First-principles data

At the rev-vdW-DF2//r²SCAN+rVV10 level, the etch step (*Si)(*SiH)2Si• + PF5(g) → (*Si)(*SiH)2SiF + PF4(g) (the dangling bond taking F from PF5) on H-terminated Si(110) (one H per surface Si atom) (computational cell spanning 1.25 nm² in the surface plane) (remark: not checked against measurements) shows a binding energy of the reactant to the surface (negative if bound) of -0.22 eV, a reaction energy ΔE_r (free reactants → free products) of -0.39 eV, an E(adsorbed products) − E(separated reactants) of -0.64 eV and an energy required to desorb the volatile reaction product of 0.26 eV.
According to rev-vdW-DF2//r²SCAN+rVV10, the reaction O-GaMe2* + tBuOH → O-GaMe(OtBu)* + CH4 (co-reactant's ligand exchange; following O-H* + GaMe3 → O-GaMe2* + CH4; the grafted Ga is bonded to one O and one OH of the surface) on α-cristobalite SiO2(101) with 4.9 single silanols per nm² (1.63 nm² cell) (remark: not checked against measurements) has an initial-state adsorption energy ΔE_ads (negative if energetically favourable) of -0.98 eV, a reaction energy after byproduct desorption, relative to the separated reactants of -0.68 eV, a reaction energy from separated reactants to separated products at the most favorable site found of -1.22 eV, a ΔE_rxn from separated reactants to products still adsorbed on the surface of -0.90 eV and an energy cost of releasing the product molecule from the surface into the gas phase of 0.22 eV.
According to HSE06-D3(BJ)//r²SCAN+rVV10, the reaction O-H* + TiCl4 → O-TiCl3* + HCl (first ligand exchange) on amorphous Al2O3 with 7.2 OH/nm² (cell cross-section 1.11 nm² parallel to the surface) (remark: not checked against measurements; one patch of a glass that a learned potential made) has a binding energy before reaction (negative if bound) of -1.75 eV.